Simulation summary

Crystal  Symmetry  System  Functional  Remark  Result
BaHfAs2  R-3m  neutral As vacancy, 28-atom cell  WC  -  density of electronic states g(E) within roughly 0.4 eV on either side of the Fermi level 0.352 states/eV per atom
Ti2MnIr2NiAl2  P-4m2  Pt substituting for Ir (site 1 of 2), 1 in 8  PBEsol  -  density of electronic states g(E) within roughly 0.4 eV on either side of the Fermi level 0.445 states/eV per atom
trigonal HgSb₂  P3̄m1  -  PBEsol  -  density of electronic states g(E) within roughly 0.4 eV on either side of the Fermi level 0.411 states/eV per atom
tetragonal FePt₃  P4/mmm  Fe-site Nb (Nb_Fe), 1/8 substitution  r2SCAN  -  density of electronic states g(E) within roughly 0.4 eV on either side of the Fermi level 0.690 states/eV per atom; spin polarization P close to the Fermi level -3.24 %; total spin magnetic moment of the cell 5.273 Bohr magnetons; maximum spin magnetic moment on a single atom 3.638 Bohr magnetons
trigonal BiLa₃Se₂  P3̄m1  Se-site I (I_Se), 1/8 substitution  PBEsol  -  density of electronic states g(E) within roughly 0.4 eV on either side of the Fermi level 0.534 states/eV per atom
cubic NTi₃Zn₃  Fd3̄m  -  r2SCAN+rVV10  -  density of electronic states g(E) within roughly 0.4 eV on either side of the Fermi level 0.678 states/eV per atom
monoclinic Al₈CaCu₄  C2/m  Al-site Hg (Hg_Al) (14-fold site), 1/16 substitution  r2SCAN+SOC  -  density of electronic states g(E) within roughly 0.4 eV on either side of the Fermi level 0.217 states/eV per atom
Sr6Rh2Ag  P-31m  -  SCAN  -  density of electronic states g(E) within roughly 0.4 eV on either side of the Fermi level 0.545 states/eV per atom
tetragonal AlNb₂  I4/mcm  -  PBEsol  -  density of electronic states g(E) within roughly 0.4 eV on either side of the Fermi level 0.720 states/eV per atom
Mg2LaAg  F-43m  -  r2SCAN-L  -  density of electronic states g(E) within roughly 0.4 eV on either side of the Fermi level 0.617 states/eV per atom
hexagonal NNi₃  P6₃22  N-site P (P_N), 16.7% P doping  PBEsol  -  density of electronic states g(E) within roughly 0.4 eV on either side of the Fermi level 0.688 states/eV per atom
2H-NbS₂  -  Nb-site La (La_Nb), 1/8 substitution  optB88-vdW  -  density of electronic states g(E) within roughly 0.4 eV on either side of the Fermi level 0.648 states/eV per atom
Fe3O4  I41/amd  Sb substituting for Fe (6-fold site), 1 in 12  HSE06  -  density of electronic states g(E) within roughly 0.4 eV on either side of the Fermi level 0.034 states/eV per atom; spin polarization P close to the Fermi level -100 %; total spin magnetic moment of the cell 49 Bohr magnetons; maximum spin magnetic moment on a single atom 4.179 Bohr magnetons
orthorhombic Ca₂GeIn₂Sr  Cmcm  neutral In vacancy (V_In), 36-site supercell  r2SCAN+D3(BJ)  -  density of electronic states g(E) within roughly 0.4 eV on either side of the Fermi level 0.448 states/eV per atom
tetragonal S₄V₅  I4/m  -  HSE06  -  density of electronic states g(E) within roughly 0.4 eV on either side of the Fermi level 0.384 states/eV per atom
rock-salt InP  Fm-3m  Fe substituting for In, 25% Fe  HSE06  -  density of electronic states g(E) within roughly 0.4 eV on either side of the Fermi level 0.336 states/eV per atom; spin polarization P close to the Fermi level 13.26 %; total spin magnetic moment of the cell 4.365 Bohr magnetons; maximum spin magnetic moment on a single atom 3.754 Bohr magnetons
AuAg2S2  I4/mmm  N substituting for S, 1 in 10  rVV10  -  density of electronic states g(E) within roughly 0.4 eV on either side of the Fermi level 0.291 states/eV per atom
TaMo15  Pm-3m  neutral Mo vacancy (site 1 of 4), 32-atom cell  PBEsol  -  density of electronic states g(E) within roughly 0.4 eV on either side of the Fermi level 0.637 states/eV per atom
tetragonal Hf₂MnPd₉  P4/mmm  -  HSE06  -  density of electronic states g(E) within roughly 0.4 eV on either side of the Fermi level 0.258 states/eV per atom; spin polarization P close to the Fermi level -2.78 %; maximum spin magnetic moment on a single atom 4.531 Bohr magnetons
tetragonal Ba₄GeP  P4/mmm  -  r2SCAN  doubtful: the average over energy may be far from the value at the Fermi level itself, and can even change the other way  density of electronic states g(E) within roughly 0.4 eV on either side of the Fermi level 0.530 states/eV per atom
monoclinic AsS₅Zr₄  C2/m  -  PBEsol  -  density of electronic states g(E) within roughly 0.4 eV on either side of the Fermi level 0.407 states/eV per atom
YbNi4Cd  F-43m  -  PBEsol  doubtful  density of electronic states g(E) within roughly 0.4 eV on either side of the Fermi level 2.846 states/eV per atom
tetragonal C₄NbTa₂Ti  P4mm  Ta-site Mo (Mo_Ta) (site 1 of 2), 1/8 substitution  HSE06  -  density of electronic states g(E) within roughly 0.4 eV on either side of the Fermi level 0.256 states/eV per atom
NiAs-type AlP  P6₃/mmc  -  r2SCAN  doubtful  density of electronic states g(E) within roughly 0.4 eV on either side of the Fermi level 0.168 states/eV per atom